First-principles data

## PtTiCl₆ (platinum titanium chloride) in I4₁22, tetragonal
r²SCAN+U results
formation energy: -1.25 eV/atom

## HgIn₂SnS₆ (mercury indium tin sulfide) in I4₁/amd, tetragonal
r²SCAN+rVV10 results
formation energy: -0.59 eV/atom